Calculated properties

With r²SCAN+rVV10, we obtain for a surface O atom (bonded to H and 2 Hf; donating an H bond to O; 0.2 Å above the adsorbate-free surface's top heavy atom) beside reacted H2O (split into OH (on Hf) and H (on O)) on clean amorphous HfO2 (adsorbate coverage of 0.84 per nm²) (remark: one small patch, and a learned potential made the glass; other products may be lower) an O–H bond length of 1.01 Å, a distance from O to its nearest bonded Hf neighbour of 2.12 Å, a d_max(O–Hf) of 2.13 Å and a hydrogen-bond distance from the donated H to the O acceptor of 1.62 Å.

With rev-vdW-DF2//r²SCAN+rVV10, we obtain for the etch step (*Ge)3Ge(OH) + H2O(g) + NH3(g) → (*Ge)2Ge(OH)2 + *GeH + NH3(g) (H2O breaking the Ge-Ge back bond, with NH3 as the proton's relay) on Ge(111) with a single hydrogen atom chemisorbed on each first-layer germanium atom (A_cell = 1.25 nm²) (remark: r2SCAN+rVV10 missed its lab check on barriers) an Ea (from the adsorbed state) of 2.40 eV, an E(TS) − E(separated reactants) of 1.53 eV and a reverse activation barrier with respect to the adsorbed final state of 0.99 eV.

With G₀W₀@r²SCAN + r²SCAN relaxation energies, we obtain for As_Ga in Ga3AlP4 (P-43m) (ordered phase of the alloy) (remark: not converged with the cell's size; not checked against measurements) a (2+/+) charge transition level above the VBM of 0.90 eV and a (+/0) charge transition level above the VBM of 1.31 eV.

With transition-state theory with Eckart tunneling on r²SCAN-D4//ωB97X-D3(BJ), we obtain for the gas-phase reaction MoHCl4 + H2 → MoH2Cl3 + HCl (remark: the same calculation in ωB97M-V missed its lab check on rates; a lower saddle may exist) a base-10 logarithm of the limiting high-pressure rate constant k∞ in cm³ molecule⁻¹ s⁻¹ at 100 °C of -24.5, a base-10 logarithm of the limiting high-pressure rate constant k∞ in cm³ molecule⁻¹ s⁻¹ at 200 °C of -21.8, a base-10 logarithm of the limiting high-pressure rate constant k∞ in cm³ molecule⁻¹ s⁻¹ at 300 °C of -20.1 and a base-10 logarithm of the limiting high-pressure rate constant k∞ in cm³ molecule⁻¹ s⁻¹ at 400 °C of -18.9.

With PBEsol on HSE06 geometries, we obtain for Ni_B in c-BN (charge 0, spin 3/2, about Td symmetry, nucleus: N with 4 B at 1.55 to 1.57 Å, 3.97 Å from the atom with the most spin, mean of 12 alike) an isotropic hyperfine parameter A_iso of ¹⁴N of 1.51 MHz, a nitrogen-14 anisotropic hyperfine parameter (A∥ − a)/2 of 0.45 MHz, a ¹⁴N quadrupole coupling constant e²qQ/h of -0.22 MHz and an atomic spin population (Voronoi partitioning) of 0.019 electrons.

With ωB97M-V/C-PCM//B3LYP-D4, we obtain for the breaking of the silicon–germanium bond of SiH3-GeH3, a cluster mimicking SiGe, by the F⁻ anion with the NH4⁺ cation in water (associative mechanism, 3 additional explicit waters, preformed etchant complex at 1 mol/L) (remark: this method missed its lab check; no saddle was found, so a constrained structure stands in for it) a G_rel(TS2) at 25 °C (Si–Ge bond rupture, isolated reactants = 0) of 62.4 kJ mol⁻¹ and a free energy of the Si–O bond-forming transition state TS3 relative to the isolated reactants at 25 °C of 66.1 kJ mol⁻¹.

Calculations on C on Si's site near the interface of SiO2 on the polar faces of 4H-SiC (model 3) (1.7 Å into the amorphous SiO2 from interface 1, the Si face, (0001), of 4H-SiC against SiO2, at a site bonded to 4 O) with HISS (remark: one site in one model; one charge is only metastable; the same calculation in HSE06 missed its lab check) yield a defect level (0/-1) above EV of 4H-SiC of 4.80 eV and a defect level (0/-2) above EV of 4H-SiC of 3.86 eV.

Calculations on an ordered monolayer of the alcohol C4H10O (R-OH → RO* + H*, R = butyl, H* on a surface anion) on (001) face of bare monoclinic ZrO2 with optB88-vdW on rev-vdW-DF2 geometries (remark: not checked against measurements; the surface may rebuild to a lower form; a small difference, which magnifies errors) yield a ΔE_rxn per additional molecule for a coverage change from 2.48 to 3.73 nm⁻² (exothermic if negative) of -2.3 eV.